| Crystal | Case | Theory | WF [eV] |
|---|---|---|---|
| (111) MgCu2-type Ni2Sc surface | terminated by a half-occupied layer of Ni over Sc | r2SCAN meta-GGA | 3.40 |